First-principles data

formula  case  theory  remark  result
Br-terminated Si(111) (one Br per surface Si atom)  etch step (*Si)3SiBr + H2O(g) → (*Si)2SiBr(OH) + *SiH (H2O breaking the Si-Si back bond), 1.15 nm² surface cell  transition-state theory on RPBE//r2SCAN+rVV10  r2SCAN+rVV10 missed its lab check on barriers; a higher saddle may lie on the way  decadic logarithm of the barrier-crossing frequency per vacant site in s⁻¹ from the gas at 1 Torr and 25 °C -52.3; decadic logarithm of the barrier-crossing frequency per vacant site in s⁻¹ from the gas at 1 Torr and 250 °C -29.1; decadic logarithm of the barrier-crossing frequency per vacant site in s⁻¹ from the gas at 1 Torr and 600 °C -16.6
silanol-terminated alpha-cristobalite SiO2 (101) surface, 4.9 OH nm⁻², all single silanols  etch step (*CH2)(*O)2SiF + H(g) → (*O)2SiF• + *CH3 (H• breaking the Si-C back bond, from the C side; CH2 in place of one of the site's O neighbours), 1.63 nm² surface cell  transition-state theory on ωB97M-V//r2SCAN+rVV10  r2SCAN+rVV10 missed its lab check on barriers; semilocal DFT tends to lower or remove radicals' barriers  common logarithm of the reaction frequency per free site in s⁻¹ at 25 °C, gas supplied at 1 Torr -21.4; common logarithm of the reaction frequency per free site in s⁻¹ at 250 °C, gas supplied at 1 Torr -10.1; common logarithm of the reaction frequency per free site in s⁻¹ at 600 °C, gas supplied at 1 Torr -4.0